DFT results

- cobalt blue (CoAl₂O₄), (100) face: r²SCAN+U ΔE_ads(NH₃) at a metal/metalloid cation site -1.38 eV
- trigonal Tl₂Mg₂S₅ (space group P3̄m1, trigonal): r²SCAN+rVV10 formation energy from the elements -0.84 eV atom⁻¹
- cubic FeIr₃ (space group Pm3̄m, cubic): r²SCAN spin polarization P of the electric current (P < 0 for minority spin) 0.00 %, minimum plasma frequency over all directions 5.08 eV, ħω_p (largest principal component) 5.08 eV, ρλ 8.3 10⁻¹⁶ Ω m², best-axis ρλ product 8.3 10⁻¹⁶ Ω m², resistivity × electron MFP, worst axis 8.3 10⁻¹⁶ Ω m²
- monoclinic N₁₆PoS₁₅F₄₈ (space group Cm, monoclinic): HSE06+D3 formation energy from the elements -0.82 eV atom⁻¹